Task: estimate the HSE06 result for the (Cu_Zn–S_O) defect complex in wurtzite ZnO (charge +1, spin 1, about Cs symmetry, nucleus: Cu with 3 O at 1.88 to 1.90 Å and 1 S at 2.24 Å, part of the defect and with the most spin) (remark: transition-metal guests' couplings missed their lab check; much of the isotropic part may be the PAW potential's error; the orbital term is left out, and may be large).
Answer: isotropic hyperfine coupling constant a_iso for ⁶³Cu -248 MHz